Calculated properties

r2SCAN gives Sc at the coincidence interface of Cu(111) with bcc Ta(110) (substituting for Cu 3.1 Å from the interface plane, one solute atom per 0.78 nm², matched at 14:10 surface cells, rotated by 10.2°, Ta strained by 3.1% and -2.7%) (remark: not checked against measurements; an idealized interface, with no sites tried inside the Ta) a segregation energy from a substitutional site in bulk Cu (negative if bound) of -0.29 eV.
HISS gives an As dangling bond (backed by one As, one Ga and one In) near the interface of Al2O3 on As-terminated In0.5Ga0.5As(001) (1.4 Å into the In0.5Ga0.5As from interface 2, the lower As-terminated (001) face of In0.5Ga0.5As against Al2O3, total charge 0, reaction: among the atoms of As-Cl + H2O, a step that breaks As-Cl, Al-O, Al-O and O-H and forms As-O, O-H, O-Al, Al-Cl and Al-O) (remark: one path at one site in one model; an end point may not be fully relaxed; the path dips below its start; not checked against measurements) a reaction energy (final less initial state) of 1.37 eV.
rev-vdW-DF2 gives the formation of AlCl₂* and Cl* from AlCl₃* on the Al/Ni-terminated NiAl(110) slab with CO preadsorbed at a surface density of 8.5 nm⁻² (0.94 nm² cell) (remark: this method missed its lab check on clean surfaces' barriers; the barrier may be too high, as the path starts above the reactants' lowest state; the saddle has no imaginary mode on a rigid slab; it binds differently on the clean surface) an energy of the transition state less that on the clean surface, both relative to the gas of 1.12 eV.
LAK with a full core hole on r2SCAN geometries predicts that an O atom (of a hydroxyl; neighbours In at 2.17 Å (which has 6 O), In at 2.17 Å (6 O); H at 0.973 Å; 0.97 Å from the defect) at interstitial H (charge +1; as a hydroxyl; nearest metals In at 2.4 Å, In at 2.6 Å, Ga at 2.9 Å, Ga at 3.0 Å and Zn at 3.2 Å) in amorphous InGaZnO4 of low density (5.24 g/cm³) (1 eV broadening, energy scale calibrated to ZnO's measured peak) (remark: not checked against measurements; a learned potential made the glass) has a peak cross-section of the O K-edge absorption (1st of 2 peaks) of 1.69 Mb and a peak cross-section of the O K-edge absorption (2nd of 2 peaks) of 0.75 Mb.
optB88-vdW//rev-vdW-DF2 gives the CH₂C(CH)NH₂* → CH₂C(CH)NH* + H* step on a θ-CuAl₂(101) slab with mixed Al/Cu termination (remark: the same calculation in rev-vdW-DF2 missed its lab check; the surface itself rearranges) an activation barrier from the adsorbed reactant of 1.33 eV.
PBEsol on HSE06 geometries predicts that a substitutional Cr impurity at the B site in BN in F-43m, no. 216 (charge -1, spin 2, about Cs symmetry, nucleus: B with 4 N at 1.49 to 1.59 Å, 2.6 Å from the atom with the most spin, mean of 4 alike) has an isotropic ¹¹B hyperfine coupling a of 2.90 MHz, an axial ¹¹B hyperfine coupling b (A∥ = a + 2b) of 1.16 MHz, a quadrupole coupling eQVzz/h of ¹¹B of -0.53 MHz and a net spin on the atom (in its Voronoi cell) of 0.030 electrons.
HISS gives interstitial H in amorphous In-Sn-Zn oxide (In:Sn:Zn = 3:1:2) (145-atom sample no. 6) (remark: a learned potential made the glass; the activation energy is too high, to judge by measurements on In-Ga-Zn oxides) a long-range migration barrier from the deepest site (charge +1) of 1.27 eV.
r2SCAN predicts that an O atom (bonded to 1 In and 2 Ga; 3.10 Å from the defect) at an O vacancy (charge +2; the missing O was bonded to 1 In and 2 Ga; nearest metals Ga at 1.9 Å, Ga at 2.1 Å, In at 2.4 Å, In at 3.4 Å and In at 3.6 Å) in amorphous indium-gallium oxide (1:1 In:Ga) (remark: not checked against measurements; a learned potential made the glass; without the cell's charged background, about 0.2 eV higher per unit of positive charge; with the core hole its sign may differ) has an initial-state O 1s binding-energy shift (relative to its element's mean in the defect-free film) of 0.50 eV and an initial-state O 1s binding-energy shift (relative to the same atom without the defect) of 0.48 eV.